DFT results

PBEsol run on trigonal SnGe2Se3 [No. 156], (11-20) surface, film 6.0 angstroms in thickness finished: mean distance to the closest neighbouring atom = 2.529 Å, extent of the slab's atomic coordinates along the surface normal = 4.064 Å, shortest nearest-neighbor distance = 2.347 Å
PBEsol run on In2GaAl2As5 [R3m], (11-20) surface, 8.3 Å film finished: mean distance to the closest neighbouring atom = 2.494 Å, extent of the slab's atomic coordinates along the surface normal = 7.174 Å, shortest nearest-neighbor distance = 2.427 Å
PBEsol run on rhombohedral elemental bismuth, (0001) surface, film 3.9 angstroms in thickness finished: mean distance to the closest neighbouring atom = 3.074 Å, extent of the slab's atomic coordinates along the surface normal = 1.618 Å, shortest nearest-neighbor distance = 3.074 Å
PBEsol run on vacancy-ordered double perovskite WRb2Cl6 [No. 225], (1 1 1) surface, film 17.0 angstroms in thickness finished: mean distance to the closest neighbouring atom = 2.601 Å, extent of the slab's atomic coordinates along the surface normal = 14.13 Å, shortest nearest-neighbor distance = 2.360 Å
PBEsol run on FeCo, (010)-cut slab, film thickness ~8 Å, {110}-oriented with respect to the parent cubic axes, Mn in place of the outermost Fe finished: mean distance to the closest neighbouring atom = 2.374 Å, thickness t measured between outermost atomic centres = 6.225 Å, nearest-neighbour separation between a substitutional atom and the host film = 2.425 Å
PBE run on zinc-blende mercuric telluride, (1 1 0) surface, film 11.8 angstroms in thickness finished: mean distance to the closest neighbouring atom = 2.833 Å, extent of the slab's atomic coordinates along the surface normal = 9.812 Å, shortest nearest-neighbor distance = 2.810 Å
PBEsol run on rhombohedral silver tantalate [No. 167], (11-20) surface, film 10.9 angstroms in thickness finished: mean distance to the closest neighbouring atom = 1.988 Å, extent of the slab's atomic coordinates along the surface normal = 10.36 Å, shortest nearest-neighbor distance = 1.837 Å
PBE run on orthorhombic La4N2S3 [No. 58], (1 0 0) surface, film 13.6 angstroms in thickness finished: mean distance to the closest neighbouring atom = 2.501 Å, shortest nearest-neighbor distance = 2.252 Å
PBEsol run on orthorhombic lithium gallium sulfide [No. 31], (1 0 0) surface, film 17.1 angstroms in thickness finished: mean distance to the closest neighbouring atom = 2.259 Å, extent of the slab's atomic coordinates along the surface normal = 16.03 Å, shortest nearest-neighbor distance = 2.143 Å
r²SCAN run on trigonal HgCdTe2 [No. 156], (11-20) surface, film 4.6 angstroms in thickness finished: mean distance to the closest neighbouring atom = 2.753 Å, extent of the slab's atomic coordinates along the surface normal = 2.805 Å, shortest nearest-neighbor distance = 2.746 Å
PBE run on Sn3Te4Se2, sheet finished: mean distance to the closest neighbouring atom = 2.849 Å, thickness t measured between outermost atomic centres = 3.579 Å, lattice parameter a = 7.019 Å, b-axis length = 12.17 Å, average distance between Te and its 3 nearest neighbours = 2.966 Å, average distance between Se and its 3 nearest neighbours = 2.770 Å
PBE run on orthorhombic Ni2FeMn [No. 47], (1 1 0) surface, film 8.3 angstroms in thickness finished: mean distance to the closest neighbouring atom = 2.422 Å, extent of the slab's atomic coordinates along the surface normal = 6.639 Å, shortest nearest-neighbor distance = 2.392 Å
PBE+D3(BJ) run on trigonal ZrSeTe [No. 164], two-dimensional (2D) nanosheet, 2 layers thick finished: mean distance to the closest neighbouring atom = 2.750 Å, thickness t measured between outermost atomic centres = 9.820 Å, average layer spacing d_avg = 6.537 Å
PBEsol run on tetragonal ScLi [No. 129], (1 0 0) surface, film 8.0 angstroms in thickness finished: mean distance to the closest neighbouring atom = 3.037 Å, extent of the slab's atomic coordinates along the surface normal = 8.288 Å, shortest nearest-neighbor distance = 2.935 Å
PBE run on rock-salt lead(II) selenide [No. 225], (0 0 1) surface, film 18.6 angstroms in thickness finished: mean distance to the closest neighbouring atom = 2.927 Å, extent of the slab's atomic coordinates along the surface normal = 15.46 Å, shortest nearest-neighbor distance = 2.887 Å
PBEsol run on Pt4Se3S5, sheet finished: mean distance to the closest neighbouring atom = 2.402 Å, thickness t measured between outermost atomic centres = 2.782 Å, lattice parameter a = 7.178 Å, b-axis length = 12.44 Å, average distance between S and its 3 nearest neighbours = 2.380 Å, average distance between Se and its 3 nearest neighbours = 2.492 Å
PBE run on trigonal SnSi3C4 [No. 156], (11-20) surface, film 4.8 angstroms in thickness finished: mean distance to the closest neighbouring atom = 1.863 Å, extent of the slab's atomic coordinates along the surface normal = 3.807 Å, shortest nearest-neighbor distance = 1.771 Å
PBE run on B1 magnesium selenide, (1 1 0) surface, film 7.8 angstroms in thickness finished: mean distance to the closest neighbouring atom = 2.585 Å, extent of the slab's atomic coordinates along the surface normal = 6.175 Å, shortest nearest-neighbor distance = 2.559 Å
PBE run on WMo3 [Cmmm], (010) surface, 4.5 Å film finished: mean distance to the closest neighbouring atom = 2.568 Å, extent of the slab's atomic coordinates along the surface normal = 2.065 Å, shortest nearest-neighbor distance = 2.530 Å
PBE+D3(BJ) run on trigonal VAsBr [No. 156], two-dimensional (2D) nanosheet, 1-layer finished: mean distance to the closest neighbouring atom = 2.511 Å, thickness t measured between outermost atomic centres = 3.199 Å, lattice parameter a = 3.406 Å
PBEsol run on monoclinic Nb3CN2 [No. 12], (1 0 0) surface, film 14.1 angstroms in thickness finished: mean distance to the closest neighbouring atom = 2.129 Å, extent of the slab's atomic coordinates along the surface normal = 12.60 Å, shortest nearest-neighbor distance = 2.048 Å
PBE run on tungsten silicide, (0001)-cut slab, ~9 Å thick, outermost Si replaced by Sn finished: mean distance to the closest neighbouring atom = 2.519 Å, thickness t measured between outermost atomic centres = 7.679 Å, nearest-neighbour separation between a substitutional atom and the host film = 2.762 Å
PBEsol run on HgZn3S4 [P3m1], (11-20) surface, 7.7 Å film finished: mean distance to the closest neighbouring atom = 2.296 Å, extent of the slab's atomic coordinates along the surface normal = 6.650 Å, shortest nearest-neighbor distance = 2.233 Å
PBEsol run on Sb, (0001) film, about 15 Å thick, with As for the outermost Sb finished: mean distance to the closest neighbouring atom = 2.860 Å, thickness t measured between outermost atomic centres = 12.21 Å, nearest-neighbour separation between a substitutional atom and the host film = 2.799 Å
rev-vdW-DF2 run on monoclinic SnGeS2 [No. 11], two-dimensional (2D) nanosheet, 1-layer finished: mean distance to the closest neighbouring atom = 2.500 Å, thickness t measured between outermost atomic centres = 8.271 Å, lattice parameter a = 3.866 Å, b-axis length = 4.299 Å
PBEsol run on trigonal AlGa2SbAs2 [No. 156], (11-20) surface, film 6.2 angstroms in thickness finished: mean distance to the closest neighbouring atom = 2.479 Å, extent of the slab's atomic coordinates along the surface normal = 4.928 Å, shortest nearest-neighbor distance = 2.427 Å
PBE run on orthorhombic Ni3Pd2Co [No. 38], (0 1 0) surface, film 3.7 angstroms in thickness finished: mean distance to the closest neighbouring atom = 2.389 Å, extent of the slab's atomic coordinates along the surface normal = 2.079 Å, shortest nearest-neighbor distance = 2.291 Å
PBEsol run on Zr3Mg, (111)-cut slab, ~10 Å thick, outermost Mg replaced by Ti finished: mean distance to the closest neighbouring atom = 2.954 Å, thickness t measured between outermost atomic centres = 7.436 Å, nearest-neighbour separation between a substitutional atom and the host film = 2.904 Å
PBEsol run on ScVSi2 [Pmc21], (010) surface, 5.0 Å film finished: mean distance to the closest neighbouring atom = 2.473 Å, extent of the slab's atomic coordinates along the surface normal = 4.205 Å, shortest nearest-neighbor distance = 2.380 Å
PBE run on SnF2 [P41212], (001) surface, 6.3 Å film finished: mean distance to the closest neighbouring atom = 2.206 Å, extent of the slab's atomic coordinates along the surface normal = 3.740 Å, shortest nearest-neighbor distance = 2.150 Å
PBE run on α-ditantalum carbide, (10-10) surface, film 10.8 angstroms in thickness finished: mean distance to the closest neighbouring atom = 2.161 Å, extent of the slab's atomic coordinates along the surface normal = 9.467 Å, shortest nearest-neighbor distance = 2.105 Å
PBE+D3(BJ) run on β-InSe [P63/mmc], sheet, 2 layers finished: mean distance to the closest neighbouring atom = 2.662 Å, thickness t measured between outermost atomic centres = 13.77 Å, average layer spacing d_avg = 8.388 Å